Computed values

Formula  System  Method  Remark  Result
SiO₂ on (001)-oriented Si  added P atom (bonded to 3 O at 1.61 to 1.65 Å; 3.1 Å into the amorphous SiO2 from the interface) at a Si dangling bond (backed by three O) with P in place of the Si (charge 0; 3.1 Å into the amorphous SiO2 from the interface) in a stack  HSE06 ΔSCF  atoms' shifts narrowly missed their lab check; one small model of the interface  core-level P 2p3/2 binding energy (from the valence band maximum of Si, calibrated to one measured line) 132.91 eV
bare Cu(111)  P atom (bonded to 3 C, and to Cu of the surface) of intact adsorbed PMe3, coverage 1.14 per nm²  r²SCAN ΔSCF on r²SCAN+rVV10 geometries  its lab check passed, but had no case like this  core-level P 2p3/2 binding energy (from the Fermi level, calibrated to one measured line) 130.92 eV
pseudomorphic In₀.₅Ga₀.₅As/InP(001)  mean line of the regular P atoms inside the InP in a stack  PBEsol ΔSCF on HSE06 geometries  one small model of the interface; the alloy is an ordered stand-in  core-level P 2p3/2 binding energy (from the valence band maximum of In0.5Ga0.5As, calibrated to one measured line) 128.57 eV
InP(100)-(2×2), ending in P dimers with one H each  -  r²SCAN ΔSCF on r²SCAN+rVV10 geometries  its lab check passed, but had no case like this  core-level P 2p3/2 binding energy (interior line, about 6 Å deep, from the vacuum level, calibrated to one measured line) 133.17 eV